First-principles data

r2SCAN meta-GGA gives Ag on In's site in bixbyite In2O3 in Ia-3 (in its lowest form at each charge) (remark: not checked against measurements) a defect relaxation volume in charge state -1 at E_F = E_VBM of 3.8 Å^3 and an Ω_rel for q = -1 with E_F at the conduction-band minimum of -1.6 Å^3.